ordered MoSe<sub>1.75</sub>S<sub>0.25</sub> (space group R3m, No. 160) | HSE06+D3 | lattice parameter a: 6.496 Å | length of lattice vector c: 19.57 Å | ρ: 6.745 g/cm³ | average nearest-neighbor distance: 2.463 Å | mean spacing of neighbouring layers: 6.525 Å
La6P5S (space group C2/m) | r2SCAN | lattice parameter a: 7.396 Å | unit-cell edge length b: 12.81 Å | length of lattice vector c: 7.398 Å | ρ: 5.127 g/cm³ | average nearest-neighbor distance: 3.004 Å | β (conventional cell): 109.5 deg
TaPt<sub>2</sub>S<sub>2</sub>Se<sub>4</sub> (space group P3m1, No. 156) | r²SCAN+D3(BJ) | lattice parameter a: 3.589 Å | length of lattice vector c: 17.13 Å
Sr2Bi2O5 (space group P21/m) | r2SCAN | lattice parameter a: 7.430 Å | unit-cell edge length b: 6.188 Å | length of lattice vector c: 7.664 Å